Calculated properties

At the rev-vdW-DF2 level, the N(CH3)2/ZrSi2(021) adlayer (Si-terminated substrate, axes c < a < b) (simulation cell of 0.92 nm² in the surface plane) (remark: the surface itself rearranges; a forced packing, past saturation) shows a work function of the adsorbate-covered surface at 6.6 per nm² of 2.96 eV and an average Bader charge per adsorbate at a coverage of 6.6 nm⁻² of -0.79 e. According to r2SCAN ΔSCF on r2SCAN+rVV10 geometries, a Cl atom (in Cl3Hf; bonded to Hf; Cl-Hf 2.43 Å; one of 2 alike) of the adsorbed product of the step O-H* + HfCl4 → O-HfCl3* + HCl on GaAs(110) fully covered with Ga-OH and As-H groups (one OH per top Ga, one H per top As) (surface coverage 0.74 nm⁻²) (remark: not checked against measurements; the surface is metastable, as it has a lower form; the product may have lower forms) has a Cl 2p3/2 CLS vs. Hf-bonded Cl in gas-phase HfCl4 of -2.87 eV, an initial-state contribution to the Cl 2p3/2 core-level shift relative to Cl bonded to Hf in gas-phase HfCl4 of -1.53 eV and a Cl 2p3/2 BE shift due to final-state effects, referenced to Cl bound to Hf in HfCl4 vapor of -1.34 eV. According to r2SCAN-D4//ωB97X-D3(BJ), the gas-phase ion-pair formation e⁻ + ZrMeCl → ZrCl⁺ + CH3⁻ + e⁻ (remark: not checked against measurements; a ground state's spin is unsure) has a minimum energy thermochemically required for the reaction at 0 K of 9.69 eV. According to rev-vdW-DF2, inward transport of silicon atoms at the (110)-oriented tantalum surface (1.6 Si atoms/nm², from its most stable site on the surface to that 2.15 to 4.3 Å deep) (remark: not checked against measurements; the saddle leads to a state with a displaced host atom) has an effective barrier for the overall process, ZPE not included of 4.28 eV, a ZPE correction to Ea of 0.01 eV and a ν0(300 °C) of 2.4e+12 s⁻¹. According to PBEsol + defect scattering theory, Si(Rh) in Rh2Si in Pnma, orthorhombic (Rh site, Wyckoff 4c, nearest neighbor Si, dNN = 2.47 Å) (remark: not checked against measurements) has an orientationally averaged specific residual resistivity (dilute limit) of 54.4 μΩ cm per at.%. According to r2SCAN+rVV10, initially bare Cu(100), after adsorbing 23.7 O per nm² (1.01 nm² cell) (remark: a rebuilt layer, which a real surface needn't reach; from a provisional projection; its electronic state is in doubt; r2SCAN+rVV10's magnetism here may be an artefact) has a mean ICOHP before the modification step for the back bonds to copper that remain intact, at a lifted surface copper atom bonded to 2 of the added oxygen atoms of -0.94 eV and an average ICOHP of the intact back bonds to Cu after modification, for a lifted surface Cu atom bonded to 2 added O of -0.52 eV. According to CCSD(T)//ωB97X-D3(BJ), the SbCl(SH)⁺ + Cl + 2e⁻ channel in electron ionization of gaseous SbCl2(SH) (remark: not checked against measurements) has a minimum energy thermochemically required for the reaction at 0 K of 11.07 eV. At the DFT-r2SCAN level, Cr diffusion within the Σ5 symmetric tilt grain boundary with (310) boundary plane and [001] tilt axis in fcc Au (remark: this method missed its lab check; may depend on the cell's width; metastable, as the host can rebuild around the defect) shows a barrier to chromium migration by an interstitial or interstitialcy mechanism along [001] of 0.46 eV and a barrier to chromium migration by an interstitial or interstitialcy mechanism along [1-30] of 0.53 eV. At the r2SCAN-D4//PBE0-D3(BJ) level, the gas-phase reaction BiH2(iBu) → BiH3 + Me2C=CH2 (remark: not checked against measurements) shows a heat of reaction at 298 K (ΔH, negative if exothermic) of 78.6 kJ/mol. According to DFT-r2SCAN, C(i) in 4H-SiC in P6_3mc, hexagonal (4H polytype, -2 charge state, C site with 4 Si neighbors at 1.89 Å) has a C Bader charge (one atom, 0.0 Å from the defect center) of -1.92 e, a C Bader charge (one atom, 1.5 Å from the defect center) of -2.10 e, a Si Bader charge (one atom, 1.7 Å from the defect center) of 2.74 e, a Si Bader charge (one atom, 1.9 Å from the defect center) of 2.69 e, a Si Bader charge (one atom, 2.0 Å from the defect center) of 2.79 e and a Si Bader charge (one atom, 2.2 Å from the defect center) of 2.77 e. At the DFT-r2SCAN level, an O atom (bonded to 2 In and 2 Zn; 3.67 Å from the defect) (the lower in shift of 2 such) at interstitial H (charge +1; as a hydroxyl; nearest metals Zn at 2.5 Å, Zn at 2.5 Å, In at 2.8 Å, In at 2.8 Å and Ga at 2.9 Å) in low-density amorphous InGaZnO4 (5.24 g/cm³) (remark: not checked against measurements; a learned potential made the glass; includes a lasting rearrangement of the glass; without the cell's charged background, about 0.2 eV higher per unit of positive charge; with the core hole its sign may differ) shows an initial-state O 1s binding energy relative to the average for oxygen in the defect-free film of -0.61 eV and an O 1s binding energy shift in the initial-state approximation, relative to the same atom without the defect of -0.12 eV. At the one-shot HSE06 on r2SCAN+rVV10 orbitals and geometries level, an unsupported (101) nanosheet comprising 10 cationic layers of orthorhombic Pca21-Hf0.5Zr0.5O2 (polar axis along c, alternating Hf and Zr planes, clean surfaces) (remark: this method missed its lab check; the k-mesh can miss a band edge) shows an ionisation energy I from bulk Ev at the surface with positive bound charge of 6.00 eV and an ionisation energy I from bulk Ev at the surface with negative bound charge of 8.76 eV. According to transition-state theory on HSE06-D3(BJ)//r2SCAN+rVV10, the reaction O-H* + HfCp(NMe2)3 → O-Hf(C5H5)(NMe2)2* + HNMe2 (HfCp(NMe2)3 = (cyclopentadienyl)tris(dimethylamido)hafnium) on a-TiO2 with a surface OH coverage of 4.1 per nm² (1.46 nm² surface unit cell, gas-phase pressure of 10 Pa) (remark: r2SCAN+rVV10 missed its lab check on sticking probabilities; an upper limit; no saddle was found; one patch of a glass that a learned potential made) has a log10 of the reaction probability at 250 °C of 0.0. At the r2SCAN+rVV10 level, polar orthorhombic (Pca21) HfO2 with Sc on 3.12% of the cation sites and Nb on 3.12% of the cation sites (stress-free, one quasi-random Hf30ScNbO64 cell, uniform polarization reversal with the polar and spacer layers swapping roles) shows a mean displacement of the anion sublattice relative to the cation sublattice of 0.570 Å and a path-averaged effective charge of an anion of -1.95 e. According to DFT-r2SCAN, SnO2:H (P42/mnm, 1.56% of O sites, [H] = 8.6×10²⁰ cm⁻³) (periodic charge-neutral doping, pristine r2SCAN lattice constants) (remark: not checked against measurements) has a (EF − E_CBM)_SOC − (EF − E_CBM)_noSOC for the rigid-band pristine host with the same number of electrons of -0.001 eV. According to DFT-r2SCAN, N on O's site in amorphous In-Zn oxide (In:Zn = 2:1) (at an O site originally bonded to Zn at 1.94 Å, Zn at 2.03 Å, In at 2.19 Å, In at 2.20 Å, Fermi level at the conduction band minimum, against ½N2 and ½O2) (remark: a learned potential made the glass; not checked against measurements, and a related check on crystals missed; a single hole may be bound too weakly; one site in one model) has an energy of formation for charge state 0 of 4.64 eV. According to ωB97M-V//ωB97X-D3(BJ), the gas-phase dissociation GeMe(vinyl) → GeMe + C2H3 (remark: not checked against measurements) has an energy required to break the bond at T = 0 K of 3.18 eV. According to harmonic transition-state theory on RPBE//rev-vdW-DF2, C2H6* → C2H5* + H* on the Si-terminated NiSi2(111) surface has a log₁₀(k_−1/s⁻¹), reverse step, per site with θ = 1 for each reacting adsorbate, T = 300 °C of -3.6 and a reactive sticking coefficient at 300 °C (log10) of -18.5. At the DFT-HSE06 level, Zn(i) in Al7BN8 in Cm, monoclinic (ordered alloy, elemental reference states for all atomic chemical potentials) (remark: a lower state may be missing; not checked against measurements) shows a midgap formation energy of 3.43 eV, a ground-state defect charge for EF − EV = Eg/2 of 2 e, a formation energy (charge +2, Fermi level at VBM) of -1.63 eV and a formation energy (charge 0, Fermi level at VBM) of 4.64 eV. At the r2SCAN+rVV10//rev-vdW-DF2 level, the cyclic adsorbate cyclo[C(C)CHCHCHCH] on an Ir(111) slab (remark: the same calculation in rev-vdW-DF2 missed its lab check) shows a ΔEf [CH4(g)/H2(g) reference] of 6.28 eV. According to DFT-r2SCAN, a Zn atom (bonded to 4 O; to 5 O without the defect; 2.67 Å from the defect) at an O vacancy (charge +2; the missing O was bonded to 2 In and 1 Zn; nearest metals In at 2.1 Å, In at 2.4 Å, Zn at 2.7 Å, Ga at 3.1 Å and Zn at 3.4 Å) in non-crystalline In–Ga–Zn oxide with [In]:[Ga]:[Zn] = 2:1:2 (remark: not checked against measurements; a learned potential made the glass; without the cell's charged background, about 0.2 eV higher per unit of positive charge; with the core hole its sign may differ) has an initial-state Zn 1s binding energy relative to the average for zinc in the defect-free film of -0.06 eV and a Zn 1s binding energy shift in the initial-state approximation, relative to the same atom without the defect of 0.55 eV. At the rev-vdW-DF2 level, SiH2Cl* dissociation to SiH2* + Cl* over Si-terminated TiSi(210) (lattice constants b < c < a) (remark: this method missed its lab check) shows a transition-state energy relative to the adsorbed reactant of 0.06 eV. According to DFT-r2SCAN, Be_In at the P core of the 90° Shockley partial dislocation in InP in F-43m, cubic (Burgers vector 1/6⟨112⟩, line along ⟨110⟩, glide plane (111), core structure: glide set, with the double-period reconstruction, one defect per 16.7 Å of line) (remark: this method missed its lab check in Si; includes the potential of a charged line, which depends on the cell) has a defect–dislocation interaction energy at defect charge q = -1, with attraction counted as positive of 0.49 eV. At the transition-state theory on ωB97M-V//r2SCAN+rVV10 level, the reaction O-Hf(C5H5)(NMe2)2* + H2O → O-Hf(NMe2)2(OH)* + CpH (co-reactant's ligand exchange; following O-H* + HfCp(NMe2)3 → O-Hf(C5H5)(NMe2)2* + HNMe2; the grafted Hf is bonded to one O of the surface) on silanol-terminated SiO2(101) in the α-cristobalite structure, αOH = 4.9 OH/nm² (single silanols only) (1.63 nm² slab cell) (remark: r2SCAN+rVV10 missed its lab check on barriers; a higher saddle may lie on the way) shows a log10 k_ads→TS (k in s⁻¹) at 300 °C of 4.0 and a log10 k_ads→TS (k in s⁻¹) at 400 °C of 5.4.